First-principles data

* Co9Cu5 in #156, (0001) in-plane biaxial strain of -2.4%: MEAM (force field) volume 11.1 Å³ per atom